Crystal	Symmetry	Theory	Net magnetic moment [μB per atom]
La6CoPd2	P-62m	r²SCAN	0.0